1. reaction ScCp3* + H* → ScCp2* + CpH* on Sc/Si-terminated ScSi(010) (axes c < a < b): harmonic transition-state theory on optB88-vdW//rev-vdW-DF2 (remark: the same calculation in rev-vdW-DF2 missed its lab check on barriers; the barrier may be far too high, as the path may not begin at the reactant's lowest pose; only an estimate, as no saddle converged) log10 of the backward rate constant in s⁻¹ (300 °C, per site at unit coverages) 5.8
2. amorphous indium gallium zinc oxide with an atomic ratio of In:Ga:Zn = 2:3:1, O atom (bonded to 2 In and 1 Ga at 1.84 to 2.12 Å), no defects, quench #7: r2SCAN with semicore states (remark: such values missed their lab check; a learned potential made the glass) quadrupole coupling C_Q of ¹⁷O 4.82 MHz
3. β-Si3N4(0001) with 6.0 NH2 and 6.0 NH per nm², band of the antisymmetric Si-N stretch of NH bonded to two Si (one mode per cell) at the reacting site after the step Mo(CO)6 → Mo(CO)5* + CO, 1.5 nm² cell: rev-vdW-DF2 (remark: not checked against measurements; the product may have lower forms; less sure, as it couples to atoms that were held) infrared intensity (per cell, field normal to the surface) 1.5 km/mol
4. diamond cubic elemental silicon, complex of a substitutional indium dopant and a substitutional tin dopant (In_Si–Sn_Si), M_tot = 1 μ_B at q = 0, M_tot = 0 μ_B at q = -1: HSE06 hybrid DFT (remark: the pair isn't bound at some charges; such values missed their lab check) emission width at 0 K (electron capture at charge 0) 0.14 eV, emission width at 0 K (hole capture at charge -1) 0.12 eV
5. monoclinic zirconium(IV) oxide, platinum atom occupying a zirconium lattice site (Pt_Zr), charge -1, spin 1/2, about C1 symmetry, nucleus: O with 1 Pt at 1.99 Å and 2 Zr at 2.06 to 2.09 Å, 1.99 Å from the atom with the most spin: HSE06 hybrid DFT (remark: this charge is never the stable one) principal ¹⁷O hyperfine value (smallest in size) -3.73 MHz, principal ¹⁷O hyperfine value (middle in size) -3.94 MHz, principal ¹⁷O hyperfine value (largest in size) -10.9 MHz, core-polarization part of the isotropic ¹⁷O hyperfine coupling 1.16 MHz
6. the reactant complex of the gas-phase protolysis Ti(OH)3Br + H2O → Ti(OH)4 + HBr, singlet: r2SCAN-D4//ωB97X-D3(BJ) (remark: not checked against measurements) enthalpy at 298 K relative to the separated reactants -40.4 kJ/mol
7. the reaction HCOOH* → HCOO* + H* on Ru(0001) precovered with 1.3 hfac per nm², 1.59 nm² cell, hfac: hexafluoroacetylacetonate: r2SCAN+rVV10//rev-vdW-DF2 (remark: not checked against measurements; an adsorbed state may be short-lived) reaction energy (each species adsorbed separately) -1.07 eV
8. Ge4Se3S (P-1, triclinic), ruthenium atom occupying a germanium lattice site (Ru_Ge), ordered alloy, host site 2i (neighbors: 1 × S, 2 × Se, ⟨d⟩ = 2.53 Å): DD-RSH-CAM (remark: a charge may not be stable) emission width at 300 K (hole capture at charge -1) 0.34 eV
9. baddeleyite-type hafnium(IV) oxide, complex of a magnesium atom occupying a hafnium lattice site and an oxygen-site vacancy (Mg_Hf–V_O), 3-coordinate O site, mean O–Hf bond length 2.08 Å, spin-only moments 0 μB (charge +2) and 1 μB (charge +1): HISS (remark: one charge is never the lowest (negative U); the host also self-traps holes; such values missed their lab check) vertical photoionization energy (hole release from charge +2) 6.13 eV
10. amorphous ternary oxide containing indium and zinc in a mole ratio of 1 to 5, O atom (of a hydroxyl; neighbours Zn at 1.93 Å (which has 4 O), Zn at 1.97 Å (4 O); H at 0.982 Å; 0.98 Å from the defect) at interstitial H (charge +1; as a hydroxyl; nearest metals Zn at 2.4 Å, Zn at 2.6 Å, Zn at 2.6 Å, Zn at 2.8 Å and Zn at 2.9 Å): LAK with a full core hole on r2SCAN geometries (remark: such values missed their lab check; a learned potential made the glass; includes a lasting rearrangement of the glass) shift of the onset of the O K-edge absorption (relative to the same atom without the defect) 1.57 eV, shift of the centroid of the O K-edge absorption (relative to the same atom without the defect) 1.01 eV
11. ZnO(10-10) (wurtzite), hydroxylated, with 3.0 terminal OH/nm², 3.0 bridging OH/nm² and 3.0 H2O/nm², C atom (in C6H18N3Sn; bonded to 3 H and N; one of 6 alike) of the adsorbed product of the step O-H* + Sn(NMe2)4 → O-Sn(NMe2)3* + HNMe2, adsorbed at a surface density of 0.75 × 10¹⁴ per cm²: r2SCAN on r2SCAN+rVV10 geometries (remark: the product may have lower forms) Bader charge of C (ground state) 0.39 e, Bader charge of C (with the core hole, counting its charge) -0.74 e, adsorbate's gain of Bader electrons with the core hole (which overstates the charge transfer) 0.12, range of the initial-state C 1s shifts over the like atoms (highest less lowest) 0.47 eV
12. AlPt (P2_13, cubic), isolated 4.88 nm thick (100) slab, at 300 K, transport along the less conducting in-plane <100> axis, 40 atomic layers thick, two Al/Pt surfaces each cut 0.92 Å above the adjacent Al/Pt layer: PBEsol on rescaled r2SCAN geometries (remark: not checked against measurements) ballistic conductance per width (Fermi level shifted by -0.2 eV) 20.0 G₀/nm, ballistic conductance per width (Fermi level shifted by -0.1 eV) 13.8 G₀/nm, ballistic conductance per width (Fermi level shifted by +0.1 eV) 9.91 G₀/nm, ballistic conductance per width (Fermi level shifted by +0.2 eV) 10.1 G₀/nm